{"compound": "hafnium tungsten oxide HfWO4", "space_group": "Cmmm", "method": "r2SCAN+U and HSE06", "static dielectric constant": 22}
{"compound": "Tm2Mn2O7", "space_group": "Fd-3m", "method": "r2SCAN+U and HSE06", "static dielectric constant": 19}
{"compound": "AlSb", "space_group": "F-43m", "experimental value": "static permittivity = 11 (300 K)", "method": "r2SCAN and r2SCAN+rVV10", "static dielectric constant": 11}
{"compound": "K2Co(SeO3)2", "space_group": "C2/m", "method": "r2SCAN+U and HSE06", "static dielectric constant": 8}
{"compound": "cubic CsClO4", "space_group": "F-43m", "method": "r2SCAN meta-GGA", "static dielectric constant": 5}
{"compound": "Ba3NiON2", "space_group": "P4/mmm", "method": "r2SCAN and PBEsol+U", "static dielectric constant": 40}
{"compound": "cesium manganese oxide Cs2MnO4", "space_group": "Pnma", "method": "r2SCAN+U and HSE06", "static dielectric constant": 7}
{"compound": "La3AuSiS7", "space_group": "P63", "method": "r2SCAN meta-GGA", "static dielectric constant": 15}
{"compound": "Ca3V2Si3O12", "space_group": "P-1", "method": "r2SCAN+U and PBEsol+U", "static dielectric constant": 10}
{"compound": "rhombohedral Al4C3", "space_group": "R-3m", "method": "r2SCAN meta-GGA", "static dielectric constant": 16}
{"compound": "Zn2SnGeN4", "space_group": "Pmn21", "method": "r2SCAN meta-GGA", "static dielectric constant": 11}
{"compound": "CaY2F8", "space_group": "Fmm2", "method": "r2SCAN meta-GGA", "static dielectric constant": 8}